transition-state theory on HSE06-D3(BJ)//r²SCAN+rVV10 predicts that the reaction GeH3SiH3(g) → GeH3* + SiH3* (dissociative adsorption) at two bonded surface atoms (bare Ge and bare Ge) on otherwise H-terminated Ge(110) (slab model with a 1.36 nm² lateral cell) (remark: r2SCAN+rVV10 missed its lab check on barriers; a lower path may exist) has a log10(rate/s⁻¹) per free site from the gas at 1 Torr, 300 °C of 1.3, a log10(rate/s⁻¹) per free site from the gas at 1 Torr, 400 °C of 1.3, a log10(rate/s⁻¹) per free site from the gas at 1 Torr, 500 °C of 1.3, a log10 of the surface reaction rate constant in s⁻¹, starting from the adsorbed state, at 300 °C of 7.2, a log10 of the surface reaction rate constant in s⁻¹, starting from the adsorbed state, at 400 °C of 7.9 and a log10 of the surface reaction rate constant in s⁻¹, starting from the adsorbed state, at 500 °C of 8.4. transition-state theory on HSE06-D3(BJ)//r²SCAN+rVV10 with a CCSD(T) cluster correction predicts that the etch step (*O)SiF3 + FNO(g) → *ONO + SiF4(g) (FNO breaking the last Si-O back bond; once the site has reacted with 2 HF) on a-SiO$_{2}$ (4.1 F/nm²) (Si center with bond distances of 1.56, 1.57 and 1.57 Å to F and 1.60 Å to O before reaction, 1.60 Å bond cleaved, 1.45 nm² simulation cell) (remark: r2SCAN+rVV10 missed its lab check on barriers; a lower path may exist; one patch of a glass that a learned potential made; one site of one small amorphous model; the surface is metastable, as it has a lower form) has a log10(r/s⁻¹) for barrier crossing per vacant site from the gas at 1 Torr and 25 °C of -5.2, a log10(r/s⁻¹) for barrier crossing per vacant site from the gas at 1 Torr and 250 °C of -2.8, a log10(r/s⁻¹) for barrier crossing per vacant site from the gas at 1 Torr and 600 °C of -1.4, a log10 k (k in s⁻¹, reaction from the adsorbed state, 25 °C) of -0.1, a log10 k (k in s⁻¹, reaction from the adsorbed state, 250 °C) of 4.4 and a log10 k (k in s⁻¹, reaction from the adsorbed state, 600 °C) of 6.8. transition-state theory on rev-vdW-DF2//r²SCAN+rVV10 gives the reaction AsH3(g) → AsH2* + H* (dissociative adsorption; AsH2 goes to the Ga atom and H to the Bi atom) at two bonded surface atoms (bare Ga and bare Bi) on GaAs(110) surface without adsorbates (slab model with a 1.35 nm² lateral cell) (remark: r2SCAN+rVV10 missed its lab check on barriers) a log10(rate/s⁻¹) per free site from the gas at 1 Torr, 400 °C of -0.9, a log10(rate/s⁻¹) per free site from the gas at 1 Torr, 550 °C of -0.2, a log10(rate/s⁻¹) per free site from the gas at 1 Torr, 700 °C of 0.3, a log10 of the surface reaction rate constant in s⁻¹, starting from the adsorbed state, at 400 °C of 6.3, a log10 of the surface reaction rate constant in s⁻¹, starting from the adsorbed state, at 550 °C of 7.5 and a log10 of the surface reaction rate constant in s⁻¹, starting from the adsorbed state, at 700 °C of 8.3. transition-state theory on r²SCAN+rVV10 gives the reaction H(g) + CH3* → CH4(g) (abstraction by a radical) at a surface C atom on otherwise H-passivated C(110) diamond surface (H* on an C next to the site, 1.07 nm² cell) (remark: this method missed its lab check on barriers) a log10(rate/s⁻¹) per free site from the gas at 1 Torr, 700 °C of 1.4, a log10(rate/s⁻¹) per free site from the gas at 1 Torr, 900 °C of 2.1 and a log10(rate/s⁻¹) per free site from the gas at 1 Torr, 1100 °C of 2.6.